DFT results

Sc2Zn3 (Cmcm), (021) surface, ending in ScZn over Zn | r²SCAN | E_surf: 1.62 J/m²
Rb2PdC2(21-30) surface (P-3m1), top layer Rb, then PdC2 | r²SCAN | E_surf: 0.34 J/m²
SmAg2Si2(001) surface (I4/mmm), top layer a half layer of Ag, then Si | r²SCAN | E_surf: 1.30 J/m²
Pt3CuAg2(10-11) surface (P-3m1), top layer a half layer of Pt, then Ag, Pt and Cu | r²SCAN | E_surf: 1.52 J/m²
rhombohedral Ni3Se2(10-11) surface (R32), top layer NiSe, then Ni | r²SCAN | E_surf: 0.71 J/m²
SrV(BO3)2(100) surface (P-1), top layer a half layer of O, then B, O, a half layer of O and SrV | r2SCAN+U | E_surf: 0.73 J/m²
double perovskite Ba2InNbO6(111) surface, top layer a half layer of In, then BaO3 | r²SCAN | E_surf: 1.60 J/m²
PdSn4(010) surface (Ccce), top layer 2 Sn, then Pd | r²SCAN | E_surf: 0.42 J/m²